First-principles data

| crystal | system | method | remark | ΔE_B(Ga 1s, initial state) with respect to the pristine-film Ga average [eV] | ΔE_B(Ga 1s, initial state) with respect to the same site in the defect-free cell [eV] |
|---|---|---|---|---|---|
| amorphous InGaZnO4 (cooled at 270 K/ps) | Ga atom (bonded to 4 O; 4.00 Å from the defect) at an O vacancy (charge 0; the missing O was bonded to 2 In and 2 Zn; nearest metals Zn at 1.5 Å, Zn at 1.9 Å, In at 1.9 Å, In at 2.4 Å and Ga at 3.5 Å) | DFT-r2SCAN | not checked against measurements; a learned potential made the glass; with the core hole its sign may differ | 0.03 | -0.24 |